Compound, Symmetry, Case, Theory, Remark, Result
4H-CSi, -, "boron–oxygen complex (B_C–O_i), most stable configuration of each charge state", hybrid DFT (HSE06), not checked against measurements, "relaxation volume (charge -1, Fermi level at the valence band top) 14.2 Å³; relaxation volume (charge -1, Fermi level at the conduction band bottom) 13.9 Å³; slope of the formation energy with tensile biaxial strain in the (001) plane (charge -1, Fermi level at the valence band top) -430 meV/%; slope of the formation energy with tensile strain under uniaxial stress along [100] (charge -1, Fermi level at the valence band top, minimum over orientations) -227 meV/%; slope of the formation energy with tensile strain under uniaxial stress along [100] (charge -1, Fermi level at the valence band top, maximum over orientations) -56 meV/%"
monoclinic HfO2, P21/c, "interstitial F next to interstitial H, in its lowest form at each charge", DFT (r2SCAN), not checked against measurements, "relaxation volume (charge +1, Fermi level at the valence band top) 1.4 Å³; relaxation volume (charge +1, Fermi level at the conduction band bottom) 2.3 Å³"
diamond cubic Si, -, "interstitial chlorine, most stable configuration of each charge state", hybrid DFT (HSE06), -, "relaxation volume (charge +1, Fermi level at the valence band top) 20.5 Å³; relaxation volume (charge +1, Fermi level at the conduction band bottom) 17.7 Å³; slope of the formation energy with tensile biaxial strain in the (001) plane (charge +1, Fermi level at the valence band top) -158 meV/%; slope of the formation energy with tensile strain under uniaxial stress along [110] (charge +1, Fermi level at the valence band top, minimum over orientations) -150 meV/%; slope of the formation energy with tensile strain under uniaxial stress along [110] (charge +1, Fermi level at the valence band top, maximum over orientations) 3 meV/%"